Task: estimate the r2SCAN, averaged at 300 K, over all directions result for orthorhombic CdMg2S3 (Fdd2).
Answer: average effective mass of holes 1.55 m_e

Q: What does r2SCAN+rVV10, averaged at 300 K give for rhombohedral AsF6Li (R-3)?
A: The average effective mass of holes is 22.28 m_e.

Experimentally, GeP2Zn (I-42d) has a hole mass of 0.5 m_e (chalcopyrite).
Q: What does r2SCAN, without spin-orbit coupling, averaged at 300 K, over all directions give for chalcopyrite-type GeP2Zn?
A: The average effective mass of holes is 0.39 m_e.

Q: What does r2SCAN+U+rVV10, without spin-orbit coupling, averaged at 300 K, over all directions give for orthorhombic CrO3Tm (Pnma)?
A: The average effective mass of holes is 3.74 m_e.

Task: estimate the r2SCAN+rVV10, averaged at 300 K result for tetragonal Ba3HfO15Ta4 (P4/mbm).
Answer: average effective mass of holes 0.65 m_e

Q: What does r2SCAN, without spin-orbit coupling, averaged at 300 K, over all directions give for hexagonal AlInO3 (P63/mmc)?
A: The average effective mass of holes is 2.01 m_e.

Task: estimate the r2SCAN, averaged at 300 K, over all directions result for orthorhombic Ga2MgN4Si (Pmn21).
Answer: average effective mass of holes 1.23 m_e

Task: estimate the r2SCAN+rVV10, without spin-orbit coupling, averaged at 300 K, over all directions result for orthorhombic AuLaS3Sr (Cmcm).
Answer: average effective mass of holes 1.20 m_e

Q: What does r2SCAN, averaged at 300 K, over all directions give for trechmannite (AgAsS2)?
A: The average effective mass of holes is 1.90 m_e.

Q: What does r2SCAN, without spin-orbit coupling, averaged at 300 K, over all directions give for chalcopyrite As2BeSi?
A: The average effective mass of holes is 0.36 m_e.

Task: estimate the r2SCAN+rVV10, without spin-orbit coupling, averaged at 300 K, over all directions result for monoclinic O6RuScSr2 (C2/m).
Answer: average effective mass of holes 2.68 m_e

Task: estimate the r2SCAN+rVV10, averaged at 300 K result for tetragonal AlCaO4Y (I4mm).
Answer: average effective mass of holes 1.20 m_e

Q: What does r2SCAN+rVV10, without spin-orbit coupling, averaged at 300 K, over all directions give for rhombohedral Bi2MnSe4 (R-3m)?
A: The average effective mass of holes is 0.53 m_e.

Task: estimate the r2SCAN, averaged at 300 K, over all directions result for monoclinic Cu2S2SiTe2Zn (C2).
Answer: average effective mass of holes 0.99 m_e

Q: What does r2SCAN, averaged at 300 K, over all directions give for orthorhombic Al2S4Sr (Cccm)?
A: The average effective mass of holes is 1.07 m_e.

Task: estimate the r2SCAN+rVV10, averaged at 300 K result for LiGaS2 (Pna21).
Answer: average effective mass of holes 1.13 m_e

Task: estimate the r2SCAN+rVV10, averaged at 300 K result for M'-O4TaY (P2/c).
Answer: average effective mass of holes 2.34 m_e

Task: estimate the r2SCAN, averaged at 300 K, over all directions result for Li5ReN4 (Pmmn).
Answer: average effective mass of holes 2.19 m_e

Q: What does r2SCAN+rVV10, averaged at 300 K give for tetragonal Ba3O12SrTi4 (I4mm)?
A: The average effective mass of holes is 1.55 m_e.

Q: What does r2SCAN+rVV10, averaged at 300 K give for Cu2CdSiS4 (Pmn21)?
A: The average effective mass of holes is 1.14 m_e.

Task: estimate the r2SCAN+rVV10, without spin-orbit coupling, averaged at 300 K, over all directions result for Cu2Al2Te3S (C2).
Answer: average effective mass of holes 0.49 m_e

Task: estimate the r2SCAN+rVV10, averaged at 300 K result for orthorhombic CdMgO4Pb (Imma).
Answer: average effective mass of holes 4.35 m_e

Q: What does r2SCAN, averaged at 300 K, over all directions give for MgCdZn2O4 (I-42m)?
A: The average effective mass of holes is 1.76 m_e.

Q: What does r2SCAN+rVV10, averaged at 300 K give for monoclinic BGa3N4 (Cm)?
A: The average effective mass of holes is 0.79 m_e.